Computed values

gas-phase dissociative electron attachment e⁻ + Co(MeCp) → Co + MeCp⁻ | B2GP-PLYP-D3(BJ)//ωB97X-D3(BJ) (remark: not checked against measurements) | Eth (thermochemical, 0 K) 1.19 eV
electron-induced cleavage of a free IrF3(OH) molecule into neutral IrF3, the OH⁺ fragment ion and 2 outgoing electrons | B2GP-PLYP-D3(BJ)//ωB97X-D3(BJ) (remark: not checked against measurements) | Eth (thermochemical, 0 K) 16.18 eV
reaction POI(g) + e⁻ → PO⁺(g) + I(g) + 2e⁻ | PBE0-D3(BJ)//ωB97X-D3(BJ) (remark: not checked against measurements) | Eth (thermochemical, 0 K) 11.04 eV
gas-phase ion-pair formation e⁻ + GaMe(vinyl) → GaMe⁺ + C2H3⁻ + e⁻ | ωB97M-V//ωB97X-D3(BJ) (remark: not checked against measurements) | Eth (thermochemical, 0 K) 8.83 eV
the gas-phase ion-pair formation e⁻ + TeHI → TeI⁺ + H⁻ + e⁻ | r2SCAN-D4//ωB97X-D3(BJ) (remark: not checked against measurements) | Eth (thermochemical, 0 K) 10.08 eV
gas-phase dissociative electron attachment e⁻ + In(EtCp)Me → In(EtCp) + CH3⁻ | ωB97M-V//ωB97X-D3(BJ) (remark: not checked against measurements) | Eth (thermochemical, 0 K) 0.19 eV
gas-phase EI fragmentation pathway PFBr2 + e⁻ → PBr2 + F⁺ + 2e⁻ | B2GP-PLYP-D3(BJ)//ωB97X-D3(BJ) (remark: not checked against measurements) | Eth (thermochemical, 0 K) 22.16 eV
dissociative attachment of a free electron to TiFCl (gas phase, products TiCl⁻ and F) | PBE0-D3(BJ)//ωB97X-D3(BJ) (remark: not checked against measurements) | Eth (thermochemical, 0 K) 5.26 eV